Computed values

MgGaAlO4 [P4122, #91]
functional: HSE
κ_ph(600 K) along a from HSE06 Boltzmann transport calculations: 15.99 W m⁻¹ K⁻¹
lattice thermal conductivity along the b axis at 600 K from the Boltzmann transport equation with HSE06: 15.99 W m⁻¹ K⁻¹
lattice thermal conductivity along the c axis at 600 K (BTE, HSE06): 16.53 W m⁻¹ K⁻¹
phonon mean-free-path at a normalised accumulated thermal conductivity of 0.5 at 600 K (Peierls–Boltzmann equation, HSE06): 56.4 nm
average lattice thermal conductivity without isotope scattering at 600 K from the Boltzmann transport equation using HSE06: 16.31 W m⁻¹ K⁻¹
four-phonon scattering fraction for heat-carrying phonons at 600 K (BTE, HSE06): 4.1 %

beta-Al2TiO5 [Cmcm]
functional: HSE
κ_ph(600 K) along a from HSE06 Boltzmann transport calculations: 5.06 W m⁻¹ K⁻¹
lattice thermal conductivity along the b axis at 600 K from the Boltzmann transport equation with HSE06: 6.25 W m⁻¹ K⁻¹
lattice thermal conductivity along the c axis at 600 K (BTE, HSE06): 6.07 W m⁻¹ K⁻¹
phonon mean-free-path at a normalised accumulated thermal conductivity of 0.5 at 600 K (Peierls–Boltzmann equation, HSE06): 28.7 nm
average lattice thermal conductivity without isotope scattering at 600 K from the Boltzmann transport equation using HSE06: 5.80 W m⁻¹ K⁻¹
four-phonon scattering fraction for heat-carrying phonons at 600 K (BTE, HSE06): 16.7 %